Within optB88-vdW, the (001) surface of Al (aluminium) [Fm3̄m] (4.0 Å film) is found to have a density of states within about 0.2 eV of the Fermi energy of 0.561 states/eV per atom.

CuNi₃Sn₂(001) [Immm] (6.4 Å film) was studied in GGA-PBEsol, where its density of states within about 0.2 eV of the Fermi energy equals 0.895 states/eV per atom.

A sheet of MoSSe [Cm] (2 layers) was studied in LDA, where its ionisation energy equals 5.3 eV.

Within r²SCAN, a neutral V_Si center in alpha-zirconium monosilicide (32-atom cell) is found to have an average nearest-neighbor outward relaxation at the defect site of -0.009 angstrom and a max. displacement of host atoms of 0.077 angstrom.